Computed values

Crystal  Symmetry  Method  Formation energy [eV per atom]
Li2CN2  I4/mmm  PET-OMat-S (machine-learned potential)  -0.77